Calculated properties

HgZn6Te7 (I-4m2) by DFT (r2SCAN) -> mean atomic volume 29.5 Å3/atom
monoclinic AgCo8NiPt2 (P2/m) by DFT (PBEsol) -> mean atomic volume 11.8 Å3/atom
C10H10FeN4O10 (P-1), at 4.5 GPa by optB88-vdW -> net magnetic moment μ 0.11 μB per atom
rhombohedral Al2As2In3P3 (R3m), biaxially strained by -3.6% in the (0001) plane, cell otherwise fixed by hybrid DFT (HSE06) -> mean nearest-neighbour (NN) spacing 2.431 Å, minimum first-shell coordination distance d_min of As 2.426 Å, longest center-to-vertex distance in the As coordination polyhedron 2.576 Å
O1-NiO2, [1-100] axis strained uniaxially by -1.6% by optB88-vdW (remark: doubtful: it relaxed to a cell whose proportions differ from the given one's by over 8%) -> me* 0.77 m₀
rhombohedral Co3Zn4 (R-3m), lattice parameters set to Ir3Zn4 values by WC (remark: doubtful: a control may not isolate what it is meant to, or may not be quite as described) -> near-Fermi-level density of states (DOS, window half-width ≈ 0.2 eV) 1.469 states/eV per atom, spin polarization around the Fermi energy -64.77 %, maximum site-projected spin moment 1.349 Bohr magnetons
NiIr2Si2 (P-3m1) by PET-OMat-S (machine-learned potential) -> ΔEf -0.57 eV per atom
rhombohedral MgO3V (R-3), FM spin arrangement by DFT (PBEsol) -> net magnetic moment μ 0.20 μB per atom
triclinic C6H11NSe5 (P1) by rVV10 -> min. optical phonon freq. at Γ (imag. as negative) 30.52 1/cm
orthorhombic BrErS (Pmmn) by PET-OMat-S+D3(BJ) (machine-learned potential) (remark: without LO-TO splitting) -> top zone-centre optical mode 313 1/cm
Cr6SnSi (P3) by PET-OMat-S (machine-learned potential) -> ΔEf -0.01 eV per atom
monoclinic BiBrCaSe2 (C2/m), biaxial ε∥ = +1.5%, (001) plane by DFT (r2SCAN) -> mean atomic volume 31.4 Å3/atom
V2O5 (P-1) by DFT (LDA) (remark: doubtful) -> me* 3.19 m₀
monoclinic Al3BNP3 (Cm), biaxial ε∥ = +1%, (010) plane by DFT (r2SCAN) -> strong-absorption onset (α = 10 μm⁻¹) 2.788 eV, reflectance at 589 nm 27.96 %, 589 nm refractive index 3.238, optical constant k at λ = 589 nm 0.138, 193 nm refractive index 2.165, optical constant k at λ = 193 nm 2.673
Nb2MoGe2Si4 (C2), at 6 GPa by rVV10 -> mean atomic volume 14.8 Å3/atom
Co2AgNi5 (P2) by DFT (r2SCAN) -> minimum first-shell coordination distance d_min of Ag 2.547 Å, longest center-to-vertex distance in the Ag coordination polyhedron 2.583 Å